Calculated properties

Within DFT (PBEsol), Al3BP4 (space group R3m) is found to have a calculated Eg of 1.0 eV.